* Sn(100) on a corundum-type Al2O3(0001) substrate: r2SCAN+rVV10 with HSE06 band edges n-type barrier height 4.75 eV
* TiN(001) on a Ca-terminated CaTiO3(010) substrate: r2SCAN+rVV10 with HSE06 band edges n-type barrier height 0.30 eV
* Cu3Au(111) on a TeO2(101) substrate: r2SCAN+rVV10 with HSE06 band edges n-type barrier height 1.52 eV
* AgMg(110) on a GaN(10−10) substrate: r2SCAN+rVV10 with HSE06 band edges n-type barrier height 1.38 eV
* tetragonal YSi2(001)/trigonal Nd2O2Se(01-11) interface: r2SCAN+rVV10 with HSE06 band edges (remark: this method failed a lab check: a barrier's change between two metals on one substrate; 4f levels left out) n-type barrier height 0.93 eV, p-type barrier height 2.05 eV
* Tl(0001) on LaPO4(001) (monazite structure): r2SCAN+rVV10 with HSE06 band edges n-type barrier height 2.67 eV
* HfxSi1−xO2 (x = 0.8)/GaAs stack: r2SCAN with hybrid band edges (remark: a learned potential made the glass; this method failed its lab check) CBO (Hf0.8Si0.2O2 relative to GaAs) 2.361 eV, VBO (hole barrier) 3.006 eV
* NbPd3/Si(111): r2SCAN with HSE06 band edges (remark: this method failed its lab check) n-type barrier height 0.58 eV, p-type barrier height 0.54 eV
* single-layer MoSSe (Se side down) on a Sc(10-10) electrode: r2SCAN+rVV10 with HSE06 band edges (remark: the sheet didn't stay whole; this method failed a lab check: a barrier's change between two contacts, against spectra) n-type barrier height 1.123 eV, p-type barrier height 0.824 eV
* Au3In/Ge(110): r2SCAN with HSE06 band edges (remark: this method failed its lab check) n-type barrier height 0.66 eV, p-type barrier height 0.00 eV
* PdCoO2/6H-SiC(000-1): r2SCAN with HSE06 band edges (remark: this method failed its lab check) n-type barrier height 0.88 eV, p-type barrier height 2.03 eV
* P4/nmm ZrSiSe(001) on P2/c ZnWO4(110): r2SCAN+rVV10 with HSE06 band edges (remark: this method failed a lab check: a barrier's change between two metals on one substrate) n-type barrier height 0.25 eV, p-type barrier height 4.10 eV
* amorphous Sn0.8Ga0.2O1.9 on GaN: r2SCAN with hybrid band edges (remark: a learned potential made the glass; this method failed a lab check: barrier for electrons) CBO (Sn0.8Ga0.2O1.9 relative to GaN) -1.122 eV
* cubic LiZn(111)/β-BaO2H2(001) interface: r2SCAN+rVV10 with HSE06 band edges (remark: this method failed a lab check: a barrier's change between two metals on one substrate) n-type barrier height 1.72 eV, p-type barrier height 4.76 eV
* I4/mcm Ta2Ni(101) on I-42d CuGaS2(101): r2SCAN+rVV10 with HSE06 band edges (remark: this method failed a lab check: a barrier's change between two metals on one substrate) n-type barrier height 0.87 eV, p-type barrier height 1.31 eV
* Pm-3n Mo3Ge(110) on Immm RbO(001): r2SCAN+rVV10 with HSE06 band edges (remark: this method failed a lab check: a barrier's change between two metals on one substrate) n-type barrier height 2.66 eV, p-type barrier height 0.84 eV
* Ti0.9Be0.1O1.9/GaN stack: r2SCAN with hybrid band edges (remark: a learned potential made the glass; this method failed a lab check: barrier for electrons) CBO (Ti0.9Be0.1O1.9 relative to GaN) 0.624 eV
* PdIn/BAs(001): r2SCAN with HSE06 band edges (remark: this method failed a lab check: a barrier's change between two contacts on one III–V crystal; this method failed a lab check: a barrier's change between two nitrides or other such compounds on Si or Ge) n-type barrier height 1.38 eV, p-type barrier height 0.38 eV
* tetragonal TiH2(112)/cubic TiPtSn(110) interface: r2SCAN+rVV10 with HSE06 band edges (remark: this method failed a lab check: a barrier's change between two metals on one substrate) n-type barrier height 0.87 eV, p-type barrier height 0.33 eV
* single-layer InSe on a Cu(111) electrode: r2SCAN+rVV10 with HSE06 band edges (remark: this method failed a lab check: a barrier's change between two contacts, against spectra) n-type barrier height 0.264 eV, p-type barrier height 2.148 eV
* Nb(110) on In2O3(110) (bixbyite structure): r2SCAN+rVV10 with HSE06 band edges n-type barrier height -0.56 eV
* Er/AlGaN2(10-10): r2SCAN with HSE06 band edges (remark: this method failed its lab check; 4f levels left out) n-type barrier height 1.69 eV, p-type barrier height 2.49 eV
* Fd-3m TiW(110) [bcc (110)] on P212121 Rb2S5(001): r2SCAN+rVV10 with HSE06 band edges (remark: this method failed a lab check: a barrier's change between two metals on one substrate) n-type barrier height 1.09 eV, p-type barrier height 1.67 eV
* Ti2AlC/Ge(001): r2SCAN with HSE06 band edges (remark: this method failed its lab check) n-type barrier height 0.42 eV, p-type barrier height 0.23 eV